| Crystal | Space group | System | Functional | Calculated band gap [eV] |
|---|---|---|---|---|
| triclinic C4H5F3O3 | P-1 | pressure: 1.5 GPa | HSE06+D3 | 6.80 |